Simulation summary

Ag9Au in P4/m was studied in SevenNet-0 (machine-learned potential), where its shear modulus (Hill average) equals 15.07 GPa, its Young's modulus (Hill average) equals 42.93 GPa, its elastic constant C11 equals 111.4 GPa, its elastic constant C12 equals 84.54 GPa, its elastic constant C13 equals 87.57 GPa and its elastic constant C33 equals 108.4 GPa.

Within SevenNet-l3i5+D3(BJ) (machine-learned potential), BiSeI in P21/m is found to have a shear modulus (Hill average) of 6.68 GPa, a Young's modulus (Hill average) of 17.95 GPa and a Poisson's ratio (Hill average) of 0.344.

YbPd2Pt in P4/mmm was studied in SevenNet-0 (machine-learned potential), where its shear modulus (Hill average) equals 35.02 GPa, its Young's modulus (Hill average) equals 96.28 GPa, its elastic constant C11 equals 154.1 GPa, its elastic constant C12 equals 112.1 GPa, its elastic constant C13 equals 113.1 GPa and its elastic constant C33 equals 167.9 GPa.

IrAg6 in I4/mmm was studied in PET-OMat-S (machine-learned potential), where its shear modulus (Hill average) equals 29.72 GPa, its Young's modulus (Hill average) equals 81.68 GPa, its elastic constant C11 equals 170.3 GPa, its elastic constant C12 equals 74.29 GPa, its elastic constant C13 equals 90.62 GPa and its elastic constant C33 equals 127.5 GPa.